We ran r2SCAN on Ga3NP2 (I-4m2) (under uniaxial strain of -3% in the [001] direction, other dimensions fixed) and found that its energy difference ΔE with respect to the unstrained lattice is 7.835 meV atom⁻¹ and its uniaxial stress (tension positive) is -4.912 GPa.

We ran OFR2 on SnGe2Si5 (Pmm2) (-3.6% biaxial strain in the (100) plane) and found that its energy difference ΔE with respect to the unstrained lattice is 34.76 meV atom⁻¹ and its ⟨σ_∥⟩ (tension positive) is -6.409 GPa.

When beta-trigermanium tetranitride (P63/m) (under +3.6% shear between [1-100] and [11-20]) is calculated with MACE-MPA-0 (machine-learned potential), the energy difference ΔE with respect to the unstrained lattice is 2.581 meV atom⁻¹ and the shear stress component is 1.965 GPa.

We ran r2SCAN on Cd3Zn2Se3STe (Cm) (-1% uniaxial strain along [010]) and found that its energy difference ΔE with respect to the unstrained lattice is 0.464 meV atom⁻¹ and its uniaxial stress (tension positive) is -0.562 GPa.

When LaAuO2 (R-3m) (biaxial ε_∥ = +1%, (0001) plane) is calculated with r2SCAN, the energy difference ΔE with respect to the unstrained lattice is 1.903 meV atom⁻¹ and the ⟨σ_∥⟩ (tension positive) is 1.553 GPa.

When copper trifluoride (CuF3) (P6322) (biaxial ε_∥ = -1%, (10-10) plane) is calculated with PET-MAD-S 1.6 (machine-learned potential), the energy difference ΔE with respect to the unstrained lattice is 0.950 meV atom⁻¹ and the ⟨σ_∥⟩ (tension positive) is -1.469 GPa.

We ran PBEsol on hcp aluminium (P63/mmc) (under +3.6% shear between [1-100] and [0001]) (remark: doubtful) and found that its energy difference ΔE with respect to the unstrained lattice is 2.070 meV atom⁻¹.

When Cu2ZnCdV2O8 (C2/m) (+3% biaxial strain in the (001) plane) is calculated with r2SCAN, the energy difference ΔE with respect to the unstrained lattice is 11.62 meV atom⁻¹ and the ⟨σ_∥⟩ (tension positive) is 5.105 GPa.

When MgCdS2 (R3m) (-0.75% biaxial strain in the (0001) plane) is calculated with PBEsol+D3(BJ), the energy difference ΔE with respect to the unstrained lattice is 0.814 meV atom⁻¹ and the ⟨σ_∥⟩ (tension positive) is -0.752 GPa.

We ran MACE-MPA-0 (machine-learned potential) on Ir2Ni (P-3m1) (uniaxial strain ∥ [11-20]: -1%) and found that its energy difference ΔE with respect to the unstrained lattice is 2.025 meV atom⁻¹ and its uniaxial stress (tension positive) is -4.869 GPa.

When Zn2Ga3AlO8 (R-3m) (-3% biaxial strain in the (0001) plane) is calculated with SevenNet-l3i5 (machine-learned potential), the energy difference ΔE with respect to the unstrained lattice is 22.54 meV atom⁻¹ and the ⟨σ_∥⟩ (tension positive) is -11.91 GPa.

We ran r2SCAN+D3(BJ)+SOC on ordered Hg0.25Cd0.75O (Pmmm) (uniaxial strain ∥ [010]: +1.5%) and found that its energy difference ΔE with respect to the unstrained lattice is 0.970 meV atom⁻¹ and its uniaxial stress (tension positive) is 1.616 GPa.

When n = 3 Ruddlesden–Popper Sr4Ti3O10 ((001) biaxial strain, ε_∥ = +1%, ε_⊥ = 0) is calculated with r2SCAN, the energy difference ΔE with respect to the unstrained lattice is 3.011 meV atom⁻¹ and the ⟨σ_∥⟩ (tension positive) is 3.719 GPa.

We ran HSE06 on ordered In0.5Ga2.5BSb4 (R3m) (uniaxial strain ∥ [11-20]: -3%) and found that its energy difference ΔE with respect to the unstrained lattice is 6.724 meV atom⁻¹ and its uniaxial stress (tension positive) is -2.882 GPa.

When YAl3O6 (R3) (uniaxial strain ∥ [0001]: +1.5%) is calculated with r2SCAN, the energy difference ΔE with respect to the unstrained lattice is 1.997 meV atom⁻¹ and the uniaxial stress (tension positive) is 4.424 GPa.

When ordered Ga0.5Al1.5PBi (R3m) (biaxial ε_∥ = +1.5%, (0001) plane) is calculated with PBEsol, the energy difference ΔE with respect to the unstrained lattice is 4.228 meV atom⁻¹ and the ⟨σ_∥⟩ (tension positive) is 1.717 GPa.

We ran PET-OMAD-S (machine-learned potential) on NiTi (P21/m) (+2% uniaxial strain along [100], other dimensions held) and found that its energy difference ΔE with respect to the unstrained lattice is 2.855 meV atom⁻¹ and its uniaxial stress (tension positive) is 3.213 GPa.

We ran r2SCAN+D3(BJ) on Ti2Pt2S3Se5 (Pm) (+1.5% uniaxial strain along [001]) and found that its energy difference ΔE with respect to the unstrained lattice is 0.320 meV atom⁻¹ and its uniaxial stress (tension positive) is 0.371 GPa.

When KRbMg3GeP4 (P2) (uniaxial strain ∥ [001]: +1.2%) is calculated with r2SCAN, the energy difference ΔE with respect to the unstrained lattice is 0.310 meV atom⁻¹ and the uniaxial stress (tension positive) is 0.320 GPa.

We ran revTPSS on SnGe (P3m1) (+1.5% biaxial strain in the (11-20) plane) and found that its energy difference ΔE with respect to the unstrained lattice is 4.326 meV atom⁻¹ and its ⟨σ_∥⟩ (tension positive) is 1.607 GPa.

When ordered Mg0.5Zn0.5O (P3m1) (biaxial ε_∥ = -1%, (0001) plane) is calculated with rigid-ion Morse (force field), the energy difference ΔE with respect to the unstrained lattice is 1.210 meV atom⁻¹ and the ⟨σ_∥⟩ (tension positive) is -1.671 GPa.

We ran PET-OMat-S (machine-learned potential) on Sc2AsTe (P63/mmc) ((0001) biaxial strain, ε_∥ = -3%, ε_⊥ = 0) and found that its energy difference ΔE with respect to the unstrained lattice is 21.70 meV atom⁻¹ and its ⟨σ_∥⟩ (tension positive) is -5.355 GPa.

When B20 iron monosilicide (biaxial ε_∥ = +2%, (001) plane) is calculated with PBEsol, the energy difference ΔE with respect to the unstrained lattice is 11.52 meV atom⁻¹ and the ⟨σ_∥⟩ (tension positive) is 8.435 GPa.

When ordered CdS0.5Se0.25Te0.25 (R3m) (uniaxial strain ∥ [1-100]: +1.5%) is calculated with vdW-DF-cx, the energy difference ΔE with respect to the unstrained lattice is 0.651 meV atom⁻¹ and the uniaxial stress (tension positive) is 0.596 GPa.

When aluminum orthoniobate (AlNbO4) (P2/c) ((100) biaxial strain, ε_∥ = +2%, ε_⊥ = 0) is calculated with LDA, the energy difference ΔE with respect to the unstrained lattice is 10.61 meV atom⁻¹ and the ⟨σ_∥⟩ (tension positive) is 8.836 GPa.

We ran PBEsol on monoclinic Cu2GeS3 (Cc) (+0.75% biaxial strain in the (001) plane) and found that its energy difference ΔE with respect to the unstrained lattice is 1.068 meV atom⁻¹ and its ⟨σ_∥⟩ (tension positive) is 1.261 GPa.

We ran r2SCAN on AgHg2GaS4 (I-42m) (biaxial ε_∥ = +1%, (001) plane) and found that its energy difference ΔE with respect to the unstrained lattice is 0.698 meV atom⁻¹ and its ⟨σ_∥⟩ (tension positive) is 0.470 GPa.

We ran LDA on RbMgH2F (P4/mmm) (uniaxial strain ∥ [110]: +2.25%) and found that its energy difference ΔE with respect to the unstrained lattice is 2.030 meV atom⁻¹ and its uniaxial stress (tension positive) is 2.220 GPa.

We ran r2SCAN on zinc-blende cadmium monosulfide (F-43m) (biaxial ε_∥ = +2%, (111) plane) and found that its energy difference ΔE with respect to the unstrained lattice is 5.729 meV atom⁻¹ and its ⟨σ_∥⟩ (tension positive) is 1.944 GPa.

When alpha′-Ag3In (Pm-3m) (+2.25% shear strain between [001] and [110]) is calculated with LDA (remark: doubtful), the energy difference ΔE with respect to the unstrained lattice is 0.242 meV atom⁻¹.

We ran r2SCAN on low-pressure magnesium boronitride (uniaxial strain ∥ [1-100]: +1.5%) and found that its energy difference ΔE with respect to the unstrained lattice is 1.016 meV atom⁻¹ and its uniaxial stress (tension positive) is 1.782 GPa.

When zirconium orthogermanate (ZrGeO4) (Cmmm) (biaxial ε_∥ = -2.25%, (010) plane) is calculated with LDA, the energy difference ΔE with respect to the unstrained lattice is 24.91 meV atom⁻¹ and the ⟨σ_∥⟩ (tension positive) is -16.99 GPa.